Simulation summary

r2SCAN predicts that Sr2CdTcO6 (P-1, triclinic) has a calculated band gap of the insulating spin channel of 1.90 eV. r2SCAN+rVV10 gives Ba4O3 (P-43m) an average partial charge on barium by Bader partitioning of 1.18 e and an average partial charge on oxygen by Bader partitioning of -1.48 e. r2SCAN+rVV10 predicts that Ca2ZnSbP (P2_1/m, monoclinic) has a distance to the convex hull of 44 meV atom⁻¹, an E_coh per atom of 3.50 eV per atom, a density ρ of 3.77 g/cm3 and a formation energy per atom including spin-orbit coupling of -1.013 eV per atom. r2SCAN gives Ba5Er2Al2ZrO13 (P6_3/mmc, hexagonal) an energy spacing of the two uppermost valence bands of 0.00 eV. r2SCAN predicts that Mg2CoH4 (Cmcm, orthorhombic) has an electron mass parallel to the c-axis of 0.42 mₑ, an electron effective mass along the b axis of 1.3 mₑ and an electron effective mass along the a axis of 1.7 mₑ. r2SCAN+rVV10 predicts that BaSr2S3 (Immm, orthorhombic) has a m*_DOS (electrons) of 0.95 mₑ, a conduction-band effective DOS at 300 K of 2.3e+19 cm^-3, a splitting between the lowest and second-lowest conduction bands of 0.61 eV, a m_h of 0.89 mₑ, a density of states effective mass of holes of 1.8 mₑ and a hole effective density of states (Nv) at 300 K of 6e+19 cm^-3. r2SCAN+U+rVV10 gives TlAgMnBr5 (C2/c) an Ag-site μ_spin magnitude (incl. SOC) of 0.16 μB, a Mn-site μ_spin magnitude (incl. SOC) of 4.31 μB and a net spin magnetic moment including spin–orbit interaction of 4.02 μB per formula unit. r2SCAN predicts that NaCuCdF6 (P-31c, trigonal) has a V/N of 13 A^3/atom.